| crystal | space group | case | theory | remark | result |
|---|---|---|---|---|---|
| Mg3WN4 | Pmn21 | Ta(W), 1-in-4 replacement | DD-r2SCANH | - | total spin moment ms of the cell 1 μ_B |
| GaB4P4Sb | I-4 | V(Sb)^{0}, 40-atom supercell | DFT-r2SCAN | - | total spin moment ms of the cell 1 μ_B; highest spin moment of any atom 0.097 μ_B |
| titanite-type CaGe2O5 | C2/c | Mg substituting for Ge (6-fold site), 1 in 8 | DFT-PBEsol | - | total spin moment ms of the cell 2 μ_B; highest spin moment of any atom 0.524 μ_B |
| chromium sulfide chloride (CrSCl) | Pmmn | S(i)^{0}, 24-atom supercell | MS-B86bl | - | total spin moment ms of the cell 24 μ_B; highest spin moment of any atom 3.000 μ_B |
| zirconium disulfide (ZrS2) | P63mc | Cl(S) (site 1 of 2), 1-in-16 replacement | TASK | doubtful | total spin moment ms of the cell 0.990 μ_B |
| Si | C2/m | Al substituting for Si (site 1 of 4), 2.08% Al | DFT-HSE06 | doubtful | total spin moment ms of the cell 0.250 μ_B; highest spin moment of any atom 0.024 μ_B |
| InGaSTe | Pm | V(In)^{0} (next to 1 In and 3 Te), 32-atom supercell | DFT-r2SCAN | doubtful | total spin moment ms of the cell 1 μ_B |
| tetragonal sodium tetrahydroborate | P4<sub>2</sub>/nmc | Zn atom occupying a B lattice site, 1 in 8 | AM05 | - | total spin moment ms of the cell 1 μ_B; highest spin moment of any atom 0.160 μ_B |
| CdZnSnSe4 | I-4 | Sb(Sn), 1-in-5 replacement | rev-vdW-DF2 | doubtful: the moment doesn't fit the electron count, so bands are partly filled on this k-mesh | total spin moment ms of the cell 0.738 μ_B; highest spin moment of any atom 0.088 μ_B |
| delafossite CuAlO2 | R-3m | Bi substituting for Cu, 1 in 13 | TM | - | total spin moment ms of the cell 2 μ_B; highest spin moment of any atom 0.417 μ_B |
| titanium dibromide (TiBr2) | C2/m | V(Br)^{0} (site 2 of 2), 36-atom supercell | DFT-r2SCAN | - | total spin moment ms of the cell 1 μ_B; highest spin moment of any atom 1.162 μ_B |
| SrZn2F6 | P-31m | V(Zn)^{0}, 27-atom supercell | DFT-PBEsol | - | total spin moment ms of the cell 2 μ_B; highest spin moment of any atom 0.171 μ_B |
| CaGa4O7 | C2/c | Re(Ga) (site 2 of 2), 1-in-8 replacement | r2SCAN+D3(BJ) | - | total spin moment ms of the cell 2 μ_B; highest spin moment of any atom 0.993 μ_B |
| L12 PtNi3 | Pm-3m | Re substituting for Pt, 1 in 8 | DFT-r2SCAN | doubtful | total spin moment ms of the cell 20.14 μ_B |
| Rb2Sb2SSe3 | P1 | As substituting for Se (site 1 of 3), 1 in 12 | DFT-r2SCAN | - | total spin moment ms of the cell 1 μ_B; highest spin moment of any atom 0.311 μ_B |
| Sn3Br2I4 | P-3m1 | Se(Br), with 25% selenium | BEEF-vdW | doubtful | total spin moment ms of the cell 0.440 μ_B; highest spin moment of any atom 0.166 μ_B |
| γ-tellurium dioxide | P212121 | H(O) (next to 1 Te), 1-in-16 replacement | TASK | - | total spin moment ms of the cell 0.999 μ_B; highest spin moment of any atom 0.320 μ_B |
| strontium tungstate (SrWO4) | C2/c | K(Sr), 1-in-4 replacement | DFT-PBEsol | doubtful: it relaxed to a cell whose proportions differ from the given one's by over 8% | total spin moment ms of the cell 0.999 μ_B; highest spin moment of any atom 0.069 μ_B |
| La2Te3MoO12 | Pnma | Sb substituting for Te (6-fold site), 1 in 12 | AM05 | - | total spin moment ms of the cell 1.001 μ_B |
| In3Ga4AlN8 | P3m1 | neutral In vacancy (site 1 of 3), 48-atom cell | TASK | doubtful: the moment doesn't fit the electron count, so bands are partly filled on this k-mesh | total spin moment ms of the cell 2.842 μ_B; highest spin moment of any atom 0.689 μ_B |
| AlSeAt | C2/m | At(i)^{0}, 36-atom supercell | rVV10 | - | total spin moment ms of the cell 1 μ_B; highest spin moment of any atom 0.259 μ_B |
| KSO4 | P-1 | V(K)^{0}, 24-atom supercell | PBEsol+SOC | - | total spin moment ms of the cell 1.001 μ_B; highest spin moment of any atom 0.368 μ_B; largest orbital moment magnitude on any atom 0.001 μ_B |
| Rb2ZnGeSe4 | I-42m | P(Se), 1-in-16 replacement | DFT (LDA) | - | total spin moment ms of the cell 1 μ_B; highest spin moment of any atom 0.685 μ_B |
| Sr3CaIrO6 | R-3c | F substituting for O, 1 in 24 | DFT-PBEsol | - | total spin moment ms of the cell 2.972 μ_B; highest spin moment of any atom 0.428 μ_B |
| P2WO8 | C2/m | Si(P) (site 2 of 2), 1-in-8 replacement | rVV10 | doubtful: the cell isn't fully relaxed | total spin moment ms of the cell 1 μ_B; highest spin moment of any atom 0.274 μ_B |
| sillimanite (Al2SiO5) | Pnma | H(O) (next to 1 Al and 1 Si), 1-in-20 replacement | BEEF-vdW | - | total spin moment ms of the cell 0.999 μ_B; highest spin moment of any atom 0.243 μ_B |
| K2MnH6 | Fm-3m | Al(Mn), 1-in-4 replacement | DFT-r2SCAN | - | total spin moment ms of the cell 10 μ_B; highest spin moment of any atom 2.567 μ_B |
| FrCoF3 | P63/mmc | Fe substituting for Co, 1 in 6 | DFT-r2SCAN | - | total spin moment ms of the cell 19 μ_B |
| KCuH2 | I-42d | Mg(Cu), 1-in-8 replacement | DFT-r2SCAN | doubtful: the moment doesn't fit the electron count, so bands are partly filled on this k-mesh | total spin moment ms of the cell 0.704 μ_B; highest spin moment of any atom 0.026 μ_B |
| AcOH | R-3m | P(O), 1-in-8 replacement | DFT-PBEsol | - | total spin moment ms of the cell 1 μ_B; highest spin moment of any atom 0.420 μ_B |
| Cs5F4Cl | C2/m | V(F)^{0} (site 1 of 2), 30-atom supercell | DFT (LDA) | doubtful: the moment doesn't fit the electron count, so bands are partly filled on this k-mesh | total spin moment ms of the cell 0.750 μ_B; highest spin moment of any atom 0.310 μ_B |
| β-SO3 | P21/c | Pt substituting for S, 12.5% Pt | r2SCAN+rVV10 | - | total spin moment ms of the cell 2 μ_B; highest spin moment of any atom 0.559 μ_B |